| crystal | space group | case | functional | result |
|---|---|---|---|---|
| GeLaPRu2 | I4mm | under biaxial strain of +1% in the (001) plane | r²SCAN | density of states within about 0.2 eV of the Fermi level 0.409 states/eV per atom; energy relative to the unstrained cell 3.300 meV/atom; mean in-plane stress, positive in tension 2.987 GPa |
| TaNTe | R-3m | - | LDA | density of states within about 0.2 eV of the Fermi level 0.312 states/eV per atom |
| Sr2PtPd3 | R-3m | - | r²SCAN | density of states within about 0.2 eV of the Fermi level 0.451 states/eV per atom; Drude plasma energy (mean over directions) 3.238 eV; Drude plasma energy (in the basal plane) 2.969 eV; Drude plasma energy (along c) 3.717 eV; resistivity times mean free path, ρλ (mean over directions) 21.15 10⁻¹⁶ Ω m²; resistivity times mean free path, ρλ (in the basal plane) 24.58 10⁻¹⁶ Ω m² |
| InY2 | P63/mmc | +2.4% strain applied along the [1-100] axis | r²SCAN+SOC | density of states within about 0.2 eV of the Fermi level 1.246 states/eV per atom; energy relative to the unstrained cell 2.086 meV/atom; uniaxial stress, positive in tension 0.948 GPa |
| Ag2CaLa | Fm-3m | - | LDA | density of states within about 0.2 eV of the Fermi level 0.718 states/eV per atom; mean Fermi velocity 4.465 10⁵ m/s |
| InPd2 | R3m | - | r²SCAN+D3(BJ)-ATM | density of states within about 0.2 eV of the Fermi level 0.460 states/eV per atom; Drude plasma energy (mean over directions) 6.155 eV; Drude plasma energy (in the basal plane) 6.204 eV; Drude plasma energy (along c) 6.054 eV; resistivity times mean free path, ρλ (mean over directions) 10.30 10⁻¹⁶ Ω m²; resistivity times mean free path, ρλ (in the basal plane) 9.617 10⁻¹⁶ Ω m² |
| B4HfTa | P6/mmm | - | mBEEF | density of states within about 0.2 eV of the Fermi level 0.209 states/eV per atom |
| C4Hf3V | Pm-3m | - | vdW-DF-cx | density of states within about 0.2 eV of the Fermi level 0.330 states/eV per atom |